Within DFT (PBEsol), Cs₂CuF₆ (Fm3̄m) (-4.5% biaxial strain in the (001) plane, other dimensions held) (remark: doubtful) is found to have a min. F–1NN distance of 1.820 Å and a first-shell F bond distance (max.) of 1.868 Å.